Simulation summary

compound	symmetry	functional	average distance from Y to its 6 nearest neighbors [Å]
N6 Sc1 Y5	C2/m, no. 12	HSE06 hybrid DFT	2.421